Simulation summary

A surface Rh atom (bonded to H and 9 Rh, and to C of the adsorbate; 0.2 Å above the adsorbate-free surface's top heavy atom) beside reacted HCOOH (split into CHO2 (on Rh) and H (on Rh)) on bare Rh(111) (coverage 1.01 per nm²) was studied in r2SCAN+rVV10 (remark: other products may be lower), where its bond length Rh-H equals 1.83 Å, its shortest bond length Rh-Rh equals 2.68 Å, its longest bond length Rh-Rh equals 2.80 Å and its bond length Rh-C (to the adsorbate) equals 1.97 Å.
HfCl4 adsorbed on amorphous Ta2O5 with 4.7×10¹⁴ OH/cm² (cell footprint 1.27 nm²) was studied in transition-state theory on rev-vdW-DF2//r2SCAN+rVV10 (remark: not checked against measurements; one patch of a glass that a learned potential made; the slab has a lower form), where its Arrhenius activation energy of molecular desorption (250 °C) equals 1.72 eV, its log10 of the rate constant of molecular desorption in s⁻¹ (150 °C) equals -2.7, its log10 of the rate constant of molecular desorption in s⁻¹ (250 °C) equals 1.3, its log10 of the rate constant of molecular desorption in s⁻¹ (350 °C) equals 3.9 and its log10 of the rate constant of molecular desorption in s⁻¹ (450 °C) equals 5.8.
Interstitial Cu in NbB2 (space group P6/mmm) was studied in PBEsol on r2SCAN geometries (remark: not checked against measurements; it pushes an atom of B off its site), where its solution energy (against bulk Cu) equals 6.21 eV.
an isolated Ga⁰–Xe⁰ atom pair (lowest state found, referenced to the free atoms) was studied in scalar-relativistic r2SCAN (remark: not checked against measurements), where its interaction energy (0.7 Å apart) equals 801.4 eV, its interaction energy (0.8 Å apart) equals 487.8 eV, its interaction energy (0.9 Å apart) equals 299.6 eV, its interaction energy (1 Å apart) equals 189.2 eV, its interaction energy (1.1 Å apart) equals 123.7 eV and its interaction energy (1.2 Å apart) equals 83.36 eV.
Within PBE0-D3(BJ)//ωB97X-D3(BJ), gas-phase negative ion formation via e⁻ + CFCl2 → CCl2⁻ + F (remark: not checked against measurements) is found to have a thermochemical threshold energy at 0 K of 2.66 eV.
Within scalar-relativistic LDA, an isolated As⁰–Xe⁰ atom pair (lowest state found, referenced to the free atoms) (remark: not checked against measurements) is found to have an interaction energy (1.3 Å apart) of 65.80 eV, an interaction energy (1.4 Å apart) of 45.26 eV, an interaction energy (1.5 Å apart) of 31.01 eV, an interaction energy (1.6 Å apart) of 21.14 eV, an interaction energy (1.8 Å apart) of 9.646 eV and an interaction energy (2 Å apart) of 4.318 eV.
Within ωB97X-D3(BJ), the transition state of the gas-phase ligand exchange Rh(CH2CHCHCH2)Cp + AlH3 → RhH(CH2CHCHCH2) + AlH2Cp (singlet path, step 1 of 2) is found to have a magnitude of the imaginary frequency of 221 cm-1, a Rh-Al distance (additional bond between the two reactants) of 2.98 Å, a Rh-Al Mayer bond order (additional bond between the two reactants) of 0.18 and a total Hirshfeld charge on the first reactant's atoms of 0.28 e.
hydrogen interstitial near the heterointerface of an amorphous HfO2 film on amorphous SiO2 (d = 0.7 Å from interface 2 into a-SiO2, bonding: 1 O (q = +1), 1 Hf (q = -1), EF = VBM of a-HfO2, reference: molecular H2) was studied in r2SCAN (remark: one site in one model; its depth differs with its charge; not checked against measurements), where its formation energy (charge +1) equals -2.32 eV and its formation energy (charge -1) equals 3.53 eV.
Within B2GP-PLYP-D3(BJ)//ωB97X-D3(BJ), the gas-phase dissociative electron attachment e⁻ + TeHPh → TePh⁻ + H (remark: not checked against measurements) is found to have a thermochemical threshold energy at 0 K of 0.50 eV.
Within RPBE//rev-vdW-DF2, the reaction MoO2I2(g) + Si2H6(g) → Mo(s) + 2 SiO(g) + 3 H2(g) + 2 I(g) (remark: this method missed its lab check, putting depositions too far uphill) is found to have an electronic reaction energy of 5.49 eV, a reaction free energy with each gas at 1 bar (200 °C) of 2.58 eV, a reaction free energy with each gas at 1 bar (300 °C) of 2.00 eV and a reaction free energy with each gas at 1 bar (400 °C) of 1.43 eV.
O trapped at a vacancy of Ni in Ni3Si (space group Pm-3m) (O next to 1 Si and 2 Ni) was studied in RPBE on rescaled r2SCAN geometries (remark: not checked against measurements), where its binding energy of interstitial O to the vacancy (positive if they attract, without zero-point energy) equals 1.39 eV and its binding energy of interstitial O to the vacancy (positive if they attract, with zero-point energy from r2SCAN) equals 1.42 eV.
an isolated C⁰–P⁰ atom pair (lowest state found, referenced to the free atoms) was studied in scalar-relativistic r2SCAN (remark: not checked against measurements), where its interaction energy (0.07 Å apart) equals 11622.8 eV, its interaction energy (0.1 Å apart) equals 6894.2 eV, its interaction energy (0.125 Å apart) equals 4847.3 eV, its interaction energy (0.15 Å apart) equals 3588.3 eV, its interaction energy (0.2 Å apart) equals 2182.1 eV and its interaction energy (0.25 Å apart) equals 1431.2 eV.
the gas-phase bond fission of NbF4Cl yielding NbF4 + Cl was studied in B2GP-PLYP-D3(BJ)//ωB97X-D3(BJ) (remark: not checked against measurements), where its bond dissociation energy at 0 K equals 3.64 eV.
Within ωB97X-D3(BJ), gas-phase SiH2Cl2 activation by Ni(PF3)3 through oxidative addition to yield NiH(SiHCl2)(PF3)3 (remark: the bond is only partly broken in the product) is found to have a Hirshfeld charge on the Ni in the product of -0.23 e.
Within r2SCAN+rVV10, the reaction O-[C4H12NSi]* + Hf(MeCp)2Me2 → O-Hf(MeCp)2Me* + [C4H12NSi]Me (Hf(MeCp)2Me2 = dimethylbis(methylcyclopentadienyl)hafnium) at a full inhibitor layer of bis(dimethylamino)dimethylsilane (bound by SiMe2(NMe2)2 + H* → SiC4H12N* + C2H7N; 1.7 per nm²), less one molecule per cell, on amorphous HfO2 with 6.7 OH per nm² (1.19 nm² cell) (remark: not checked against measurements; one patch of a glass that a learned potential made; other bonds change too) is found to have a reaction energy (from the separated reactants to the adsorbed products) of -1.46 eV and a reaction energy (from the separated reactants to the separated products) of -0.22 eV.
the gas-phase dissociative ionization e⁻ + In(MeCp)Me2 → InMe2 + MeCp⁺ + 2 e⁻ was studied in ωB97M-V//ωB97X-D3(BJ) (remark: not checked against measurements; a ground state's spin is unsure), where its thermochemical threshold energy at 0 K equals 10.50 eV.
Within HSE06//r2SCAN+rVV10, H/InP(110) with 2.7 H atoms nm⁻² adsorbed on the originally clean surface (simulation cell with a 1.47 nm² cross-section parallel to the surface) (remark: r2SCAN+rVV10 missed its lab check on level shifts) is found to have a highest occupied level of the slab's upper half (relative to vacuum) of -5.55 eV and a lowest unoccupied level of the slab's upper half (relative to vacuum) of -3.67 eV.
wurtzite Al0.75Sc0.25N with Hf on 6.25% of the cation sites and compensating vacancies on 2.08% of the cation sites (stress-free, one quasi-random Al32Sc12Hf3N48 cell, lowest unconstrained path found for polarization reversal in 48 formula units) was studied in HSE06 on r2SCAN+rVV10 geometries (remark: not checked against measurements), where its switching barrier equals 50.1 meV per formula unit.
Within r2SCAN+rVV10, indium-doped TiO2 anatase (2 In in place of titanium and 1 vacant oxygen site in 8 formula units) (space group P1, fully optimized lattice, most stable atomic arrangement found) (remark: not checked against measurements; the anatase cell is probably only metastable; the anatase cell is partly reconstructed) is found to have an effective coordination number of In of 6, a largest displacement of In from its ideal site of 0.62 Å and a largest displacement of O from its ideal site of 1.39 Å.
Within LDA, wurtzite AlN containing 33.3 at.% antimony relative to total cations (zero pressure, one Al32Sb16N48 SQS, single-domain state) (remark: the same calculation in r2SCAN+rVV10 missed its lab check; the gap is narrow, which makes responses unsure; functionals disagree widely) is found to have a piezoelectric constant d33 of 5.4 pm/V and a piezoelectric constant d33,f of a clamped film (along c) of 4.97 pm/V.
Within r2SCAN, Ge on the Al site (Ge_Al) in rhombohedral perovskite LaAlO3 (charge +1, atom: O with 1 Ge at 1.89 Å, 1 Al at 1.94 Å and 4 La at 2.55 to 2.90 Å, 1.9 Å from the defect) is found to have a Bader charge of O (ground state) of -1.46 e and a change in the Bader charge of O (from the perfect crystal) of 0.10 e.
Within ωB97M-V/SMD//B3LYP-D4 with 12 explicit outer waters, the aqueous-phase ligand substitution step [SnCl(OH)5]²⁻ + H⁺ + Cl⁻ ⇄ [SnCl2(OH)4]²⁻ + H2O (remark: not checked against measurements, and ωB97M-V/SMD's mean absolute error on binding constants is 1.8 log units) is found to have a log10 of the equilibrium constant at 25 °C of 3.3 and a standard Gibbs energy of reaction at 25 °C of -18.7 kJ/mol.
Within r2SCAN+rVV10, a C atom (bonded to H, C and N; 4.3 Å above the adsorbate-free surface's top heavy atom) of intact adsorbed imidazole on bare TiN(100) (coverage 0.86 per nm²) is found to have a bond length C-H of 1.08 Å, a bond length C-C of 1.37 Å and a bond length C-N of 1.37 Å.
HfO2:Y (Pca2₁, 6.25% cation-site substitution, 1.56% of O sites vacant for charge balance) (single-domain (111) epitaxial film at -3% in-plane biaxial strain, single Hf30Y2O63 SQS, 1 ∥ long axis, 3 ∥ polarization defined relative to the fluorite phase) was studied in r2SCAN (remark: not checked against measurements), where its elastic constant C44 equals 90 GPa, its elastic constant C55 equals 87 GPa and its elastic constant C66 equals 129 GPa.